PET-MAD-S 1.6 (machine-learned potential) gives a neutral Pd vacancy defect (site 3 of 5) in La3TiPd12 (P4/mmm) (vs. pure elements, 32 atoms/cell) a defect formation energy of 1.4 eV. r²SCAN predicts that a neutral Cd vacancy in a sheet of CdMn2Br6 (36-atom cell, from the pure elements) (remark: doubtful: it includes the strain energy of another functional's geometry) has a defect formation energy of 3.5 eV. SevenNet-0 (machine-learned potential) predicts that a neutral Li interstitial in LuPO4 (I41/a) (vs. pure elements, 24 atoms/cell) has a defect formation energy of 0.8 eV. HSE06 gives the neutral Rb self-interstitial in Cs3RbBr4 (I4/mmm) (vs. pure elements, 32 atoms/cell) (remark: doubtful: it includes the strain energy of another functional's geometry) a defect formation energy of 2.1 eV. PBEsol gives a neutral In vacancy defect in BaIn4Ga3 (P4/mmm) (vs. pure elements, 32 atoms/cell) (remark: doubtful) a defect formation energy of 0.6 eV. MACE-MPA-0 (machine-learned potential) gives the neutral Ga self-interstitial in In7GaTe8 (C2) (vs. pure elements, 32 atoms/cell) a defect formation energy of 0.5 eV. r²SCAN predicts that the neutral In self-interstitial in In4P3As (P3m1) (vs. pure elements, 32 atoms/cell) (remark: doubtful) has a defect formation energy of 2.9 eV. PBEsol predicts that neutral Cu on the Ca site (3-fold site) in SrCa2Cu2 (Cc) (vs. pure elements, 30 atoms/cell) has a defect formation energy of 1.2 eV.